the gas-phase protolysis Ir(EtCp)(CO)2 + N2H4 → Ir(NH2NH)(CO)2 + EtCpH, EtCpH: 1-ethylcyclopentadiene by ωB97X-D3(BJ) => Ir-N bond length in the first product (bond formed by the reaction) 2.03 Å, Mayer bond index for the Ir-N bond formed in the first product 1.27, Ir Hirshfeld charge (first product) 0.01 e, new H–C bond length in the second product 1.11 Å, Mayer bond order (MBO) of the newly formed H–C bond in the second product 0.92